zinc-blende CdTe in F-43m, Cl on Te's site next to interstitial H, charge 0, Cs symmetry, local vibrational mode: the 3rd highest of 4, a bend or wag of H across its bonds to Cd and Cd by RPBE at r²SCAN's lattice → harmonic frequency calculated in the 64-atom host supercell with one k-point 391 cm^-1
non-crystalline In-Ga oxide of metal composition In:Ga = 1:5, O atom (bonded to 1 In and 2 Ga; 2.92 Å from the defect) at an O vacancy holding one H (charge +1; as H on metal; the missing O was bonded to 3 Ga; nearest metals Ga at 1.8 Å, Ga at 2.0 Å, Ga at 2.1 Å, Ga at 3.1 Å and Ga at 3.6 Å) by HSE06 on r²SCAN geometries (remark: such values missed their lab check; a learned potential made the glass) → ¹⁷O NMR quadrupolar coupling parameter C_Q 5.28 MHz
the aqueous reaction HOCl + H16OSi10 (SMILES O[SiH]1[SiH]2[SiH2][SiH]3[SiH2][SiH]([SiH2]2)[SiH2][SiH]1[SiH2]3) → HCl + H16O2Si10 (SMILES O[Si]1(O)[SiH]2[SiH2][SiH]3[SiH2][SiH]([SiH2]2)[SiH2][SiH]1[SiH2]3), undissociated molecules at 1 mol/L in pure water, no explicit solvent by DLPNO-CCSD(T)/CBS//B3LYP-D4 plus ωB97M-V/SMD solvation (remark: checked against only a few measurements) → reaction Gibbs energy ΔrG at 25 °C -351.3 kJ/mol
(0001)-oriented α-Al2O3 with a hydroxylated surface, 15.3 bridge-bonded OH per nm², reaction O-AlH2(NEtMe2)* + H2O → O-AlH(OH)(NEtMe2)* + H2 (co-reactant's ligand exchange; following O-H* + AlH3(NEtMe2) → O-AlH2(NEtMe2)* + H2; the grafted Al is bonded to one O and one OH of the surface), surface cell area 1.37 nm² by ωB97M-V//r²SCAN+rVV10 (remark: not checked against measurements) → adsorption energy prior to reaction, negative for binding -0.67 eV
C2H6 on Al/Ru-terminated RuAl(110) by detailed balance with unit sticking on r²SCAN+rVV10//rev-vdW-DF2 (remark: the same calculation in rev-vdW-DF2 missed its lab check on binding energies; the slab's lower magnetic state isn't used) → common logarithm of the desorption rate coefficient k_des in s⁻¹ at 200 °C 10.2, common logarithm of the desorption rate coefficient k_des in s⁻¹ at 300 °C 10.9, common logarithm of the desorption rate coefficient k_des in s⁻¹ at 400 °C 11.4
amorphous phase of Na2Si2O5, reaction Na-O + NH3 → Na-NH2 + H-O of one molecule with one Na-O bond, for one 2.27 Å bond chosen for a low-energy transition state, attacked Na bonded to 4 O, leaving O bonded to 1 Si and 3 Na at 88°, 120° and 139° to that bond by r²SCAN on r²SCAN+rVV10 geometries (remark: not checked against measurements; a learned potential made the glass; other bonds change too; the search is unsure in glasses with a metal; includes a lasting rearrangement of the glass) → initial-state energy (molecule next to the bond) referenced to the free gas and the bare glass -0.62 eV
(101)-oriented ZnF2 surface, reaction Zn* + 2 F* + 2 Sn(acac)2(g) → Zn vacancy + Zn(acac)2(g) + 2 SnF(acac)(g) at a top Zn atom (originally bonded to 5 F), surface unit cell of 1.32 nm² by ωB97M-V//r²SCAN+rVV10 (remark: r2SCAN+rVV10 missed its lab check on which materials etch) → overall energy of reaction per atom etched 2.15 eV
ZrSSe-on-HfSe2 bilayer, AbC AbC stacked, with the ZrSSe layer ordered S-Zr-Se upward, stacking sequence read from the bottom up, capital letters denote anions, lattice-matched by strain by optB86b-vdW (remark: not checked against measurements) → vacuum-aligned VBM (upper-side vacuum) -5.649 eV, vacuum-aligned CBM (top-side vacuum reference) -5.348 eV
Pca2₁ ZrO2 with Al on 3.12% and V on 3.12% of the cation sites, zero external stress, random alloy modelled by one Zr30AlVO64 SQS by DFT-LDA (remark: not checked against measurements) → a lattice parameter 5.219 angstrom, lattice constant b 4.997 angstrom, lattice parameter c 5.019 angstrom
clean Si(111)-2×2 with adatoms, reaction PCl3(g) → PCl2* + Cl* (dissociative adsorption; PCl2 goes to the Si adatom and Cl to the Si rest atom) at an adatom and the nearest rest atom (bare Si and bare Si), 1.54 nm² cell by rev-vdW-DF2//r²SCAN+rVV10 (remark: not checked against measurements) → adsorption energy prior to reaction, negative for binding -0.59 eV, product energy referenced to the separated reactants -2.50 eV
reaction HCl* → Cl* + H* on Si-terminated MnP-type RhSi(011) (axes b < a < c) precovered with 15.2 F per nm², 1.58 nm² surface supercell by optB88-vdW//rev-vdW-DF2 (remark: the same calculation in rev-vdW-DF2 missed its lab check on clean surfaces' barriers; the surface itself rearranges; the layer rearranges into a lower form than its reference; an adsorbed state may be short-lived; the layer has a lower arrangement that the search missed; may include a further rebuilding of the surface; the layer is metastable; only an estimate, as no saddle converged; a reactant or product has no intact minimum) → reverse barrier height, Eb,rev, from products at infinite separation on the surface 0.78 eV
amorphous phase of WO3, reaction W-O + H2O → W-OH + H-O of one molecule with one W-O bond, representative W–O bond, 1.69 Å long, attacked W 5-coordinated by O, leaving O 1-coordinated by W by r²SCAN on r²SCAN+rVV10 geometries (remark: not checked against measurements; a learned potential made the glass; its cells are open ones, with large voids; the search is unsure in glasses with a metal) → initial-state energy (molecule next to the bond) referenced to the free gas and the bare glass -0.50 eV
bare tetragonal SrTiO3(001), TiO2-ended, ordered monolayer of the sulfonic acid C6H6O3S (R-SO3H → RSO3* + H*, R = phenyl, H* on a surface anion), molecular coverage 2.2 nm⁻², 2 per periodic cell by rev-vdW-DF2 (remark: this kind of calculation missed its lab check) → adlayer thickness from the outermost atom of the uncoated surface to that of the adsorbates, disregarding hydrogen 4.2 angstrom
a-InGaZnO (In:Ga:Zn = 1:1:4), O atom (of those within 4 Å) whose 1s level changes most at an O vacancy holding one H (charge +1) by LAK on r²SCAN geometries (remark: such values missed their lab check; a learned potential made the glass; some sites include a lasting rearrangement of the glass) → mean magnitude of the ¹⁷O quadrupolar coupling constant C_Q over 18 sites 2.76 MHz, unsigned ¹⁷O QCC (C_Q), min. over 18 sites 1.00 MHz, max abs(C_Q) of ¹⁷O over 18 sites 5.19 MHz, site-to-site variation in the absolute ¹⁷O quadrupole coupling constant C_Q (1σ, 18 sites) 1.13 MHz, mean magnitude of the ¹⁷O quadrupolar coupling constant C_Q over the 4 sites coordinated by 1 Ga and 3 Zn 2.83 MHz, mean magnitude of the ¹⁷O quadrupolar coupling constant C_Q over the 4 sites coordinated by 2 In and 2 Zn 2.50 MHz
zinc-blende ZnS, Ti substituting for Zn (TiZn), μ_tot(q = +2) = 0 μB, μ_tot(q = +1) = 1 μB by hybrid DFT (HSE06) (remark: such values missed their lab check) → emission FWHM at 0 K for electron capture in charge state +2 0.30 eV
third transition state (TS3) in the mechanism by which HF breaks the Si–O bond of Si(OH)3-OSi(OH)3 (a cluster representing SiO2) in water, 6 further explicit waters, etchant at 1 mol/L, associative path; at this point: Si-O breaks by B3LYP-D4/C-PCM → Si–O distance to the leaving group 2.267 angstrom, unsigned wavenumber of the imaginary mode 134 cm^-1
amorphous In-Ga-Zn oxide (In:Ga:Zn = 1:3:2), O atom (bonded to 1 Ga and 2 Zn; 3.27 Å from the defect) at an O vacancy with one H 2.1 Å away (charge -1; as H on metal; the missing O was bonded to 1 In, 1 Ga and 1 Zn; the metals nearest to the vacant site are Zn at 1.5 Å, Ga at 1.6 Å, In at 2.4 Å, Ga at 3.1 Å and Zn at 3.3 Å) by LAK on r²SCAN geometries (remark: such values missed their lab check; a learned potential made the glass; the structure isn't a minimum in HSE06; metals trap two of the electrons, and in HSE06 such forms are almost never as stable as charge +1; the sign means little, as η is near 1) → ¹⁷O NMR quadrupolar coupling parameter C_Q 3.32 MHz
non-crystalline In-Zn oxide of metal composition In:Zn = 2:1, In atom (bonded to 5 O; 3.55 Å from the defect) at interstitial H (charge -1; as H on metal; nearest metals In at 1.8 Å, In at 1.8 Å, In at 3.2 Å, In at 3.5 Å and In at 3.6 Å) by DFT (r2SCAN) (remark: not checked against measurements; a learned potential made the glass; usually not the lowest form at this charge; includes a lasting rearrangement of the glass; without the cell's charged background, about 0.2 eV higher per unit of positive charge; with the core hole its sign may differ) → initial-state In 1s binding energy relative to the average for indium in the defect-free film -0.07 eV, In 1s binding energy shift without final-state effects, relative to the same atom in the absence of the defect 0.04 eV
HfO2(001) (monoclinic, clean surface), intact adsorbed Si(OEt)4, adsorption density 0.95 nm⁻² by r²SCAN on r²SCAN+rVV10 geometries (remark: the surface is metastable, as it has a lower form; partly dissociated, with a bond stretched by over 18%; at best metastable, as a reacted form is lower) → adsorbate-induced vacuum level shift relative to the adsorbate-free surface -1.14 eV
defect-free single crystal of face-centered cubic Cu, smallest cell, too small to slip, elongated along the normal to (55-1) at 0 K without lateral cell relaxation or shear, tensile stress counted positive by RPBE → tensile stress at 0% strain 0.1 GPa, tensile stress at 3% strain 4.8 GPa, tensile stress at 6% strain 8.5 GPa, tensile stress at 9% strain 11.4 GPa, tensile stress at 12% strain 13.5 GPa, tensile stress at 15% strain 14.7 GPa
InAl7N8 in Cm, interstitial O, an ordered alloy, with the pure elements as reservoirs by r²SCAN with HSE06 band edges (remark: a lower state may be missing; not checked against measurements) → E_form (EF at midgap) 0.47 eV
V_Pt on the Si-terminated I4/mmm Pt2Si(110) surface, most stable termination, unreconstructed by DFT (PBEsol) (remark: the same calculation in r2SCAN missed its lab check on pure metals' adatoms; may not be converged with the cell's size) → activation energy for migration across [-110] 1.30 eV, diffusion activation energy Q = E_f + Em across [-110], stoichiometric crystal at 300 °C 1.88 eV
α-cristobalite SiO2(101) with 4.9 single silanols per nm², Sb atom (in C4H12N2Sb; bonded to 2 N, and to O of the surface) of the adsorbed product of the step O-H* + Sb(NMe2)3 → O-Sb(NMe2)2* + HNMe2, coverage 0.61 per nm² by HSE06 ΔSCF on r²SCAN+rVV10 geometries (remark: not checked against measurements; the product may have lower forms; less sure, as electrons probably drifted into a level that the hole pulls down) → core-level Sb 3d5/2 binding-energy shift (relative to Sb bonded to 3 N in gaseous Sb(NMe2)3) 0.99 eV
cubic aluminum in Fm-3m, vacancy–B defect pair (v_{Al}–B_{i}) by LAK + defect scattering theory → Δρ0/c in the dilute limit 4.10 μΩ cm per at.%